Calculations on the complex formed by a substitutional boron impurity at the silicon site and a substitutional beryllium impurity at the silicon site (B_Si–Be_Si) in 4H-SiC (4H polytype, charge -1, C1 symmetry, local vibrational mode: the highest of 3, mainly a stretch of C-B) with PBEsol at r2SCAN's lattice (remark: may lie within the host's longitudinal optical band) yield a harmonic frequency of 958 cm⁻¹.
With CCSD(T)//ωB97X-D3(BJ), we obtain for the gas-phase formation of NbH₄Cl and SiH₃Cl from NbH₃Cl₂ and SiH₄ via ligand exchange (remark: not checked against measurements) an enthalpy change of the reaction at 298 K of 132.6 kJ mol⁻¹.
With rev-vdW-DF2//r2SCAN+rVV10, we obtain for the reaction Al(N2H4)* + N2H4(g) → Al(N2H4)2* at a top Al atom (originally bonded to 3 F and 3 O) on fluorinated α-Al₂O₃(0001), θ(F) = 10.2 nm⁻² (restructured surface, 1.37 nm² supercell) (remark: not checked against measurements; a state may be metastable; the surface has many rebuilt forms, and lower ones may exist) a reaction energy for uptake of the ligand of -1.45 eV.
With r2SCAN on HSE06 geometries, we obtain for Mg on Ga's site next to Mn on Ga's site in wurtzite GaN (P63mc) (charge +1, spin 1, about Cs symmetry, nucleus: Ga with 4 N at 1.89 to 2.06 Å, 3.24 Å from the atom with the most spin, mean of 2 alike) (remark: the isotropic part lacks core polarization; in a test radical the isotropic part was over 25% off the all-electron value) a ⁶⁹Ga isotropic hyperfine coupling of 25.9 MHz and a b(⁶⁹Ga) (axial hf term, A∥ = a + 2b) of 1.93 MHz.
With r2SCAN, we obtain for the recoil ejection of SiF from the surface of α-quartz SiO₂(0001) + 0.7 HF nm⁻² (added to the bare, siloxane-closed surface) (SiF recoiling as a unit along the outward normal, bound to the surface by 3 Si–O bonds, its Si initially 1.52 Å below the uppermost atom, 1.44 nm² supercell at 0 K) a ⟨d(Si-O)⟩ to the surface before the kick of 1.60 Å, a Si-F bond length within the group before the kick of 1.57 Å, a pre-recoil total Bader charge of the fragment of 2.42 e, a Bader charge on the kicked Si atom before the kick of 3.25 e and an average Bader charge on the bonded O neighbours prior to recoil of -1.61 e.
With LAK on r2SCAN geometries, we obtain for an In atom (neighbours O at 2.13, 2.13, 2.14, 2.28 and 2.31 Å; nearest metal Zn at 2.97 Å; 2.2 Å from the defect) at an O vacancy with one H 2.0 Å away (charge 0; as H on metal; the missing O was bonded to 2 In and 2 Zn; the metals nearest to the vacant site are Zn at 1.9 Å, In at 2.0 Å, In at 2.2 Å, Zn at 3.0 Å and Zn at 3.3 Å) in amorphous InZnO_x (In/Zn = 1/2) (remark: not checked against measurements; a learned potential made the glass; it may ionize in a larger cell; the isotropic part lacks core polarization; this form is never the stable one in HSE06) a ¹¹⁵In hyperfine tensor average (A_xx + A_yy + A_zz)/3 of 521 MHz, a weakest principal hyperfine coupling to the indium-115 nucleus of 492 MHz, a ¹¹⁵In hyperfine interaction along the principal axis of second-strongest coupling of 492 MHz and a strongest principal hyperfine coupling to the indium-115 nucleus of 579 MHz.
Calculations on the band of the Mo-C stretch of C bonded to Mo and O (mixed with the skeletal bend at C bonded to Mo and O; the lower in wavenumber of 2 such; one mode per cell) at the reacting site after the step Mo(CO)6 → Mo(CO)5* + CO on hydroxylated monoclinic HfO₂(-111) slab carrying 2.3 bridging and 2.3 terminal OH groups per square nanometer (A_cell = 1.3 nm²) with rev-vdW-DF2 (remark: not checked against measurements; the product may have lower forms) yield an infrared intensity per cell for polarization perpendicular to the surface of 0.5 km/mol.
Calculations on a Zn atom (bonded to 4 O at 1.97 to 2.06 Å) in amorphous Ga-Zn oxide (Ga:Zn = 5:1) (defect-free, quenched sample 3) with HSE06 on r2SCAN geometries (remark: such values missed their lab check; a learned potential made the glass) yield a ⁶⁷Zn NMR quadrupolar coupling parameter C_Q of -18.2 MHz.
With r2SCAN, we obtain for an O atom (bonded to 2 Ga and 1 Zn; 3.00 Å from the defect) at an O vacancy (charge +2; the missing O was bonded to 2 In, 1 Ga and 1 Zn; nearest metals Zn at 2.0 Å, Ga at 2.5 Å, In at 2.6 Å, In at 2.7 Å and Ga at 2.8 Å) in amorphous In-Ga-Zn oxide (In:Ga:Zn = 2:1:2) (remark: not checked against measurements; a learned potential made the glass; without the cell's charged background, about 0.2 eV higher per unit of positive charge; with the core hole its sign may differ) an O 1s binding energy shift without final-state effects, relative to the O average in the defect-free film of 0.41 eV and an O 1s binding energy shift in the initial-state approximation, relative to the same atom without the defect of 0.13 eV.
With LDA, we obtain for Hf₀.₂₅Zr₀.₇₅O₂ (polar orthorhombic Pca2₁) doped with Ba on 3.12% of the cation sublattice and charge-balanced by vacancies on 1.56% of O sites (stress-free, one Zr₂₄Hf₇BaO₆₃ SQS, monodomain, 1 = long axis, 3 = polarization direction with fluorite as the nonpolar reference) (remark: not checked against measurements) an elastic constant C44 of 86 GPa, an elastic constant C55 of 88 GPa and an elastic constant C66 of 119 GPa.
Calculations on H diffusion along the (10-13)[1-210] symmetric tilt grain boundary in hcp Ru with RPBE (remark: the same calculation in r2SCAN missed its lab check) yield a H_i migration barrier, [1-210] direction of 0.37 eV and a H_i migration barrier, [30-3-2] direction of 0.85 eV.
With RPBE//rev-vdW-DF2, we obtain for adsorbed AlH(N(CH₃)₂)2 on RuAl(110) (Al/Ru termination) (remark: the same calculation in rev-vdW-DF2 missed its lab check on binding energies) a harmonic Gibbs free energy of adsorption at 10 Pa and 200 °C of -0.31 eV, a harmonic Gibbs free energy of adsorption at 10 Pa and 300 °C of 0.01 eV and a harmonic Gibbs free energy of adsorption at 10 Pa and 400 °C of 0.32 eV.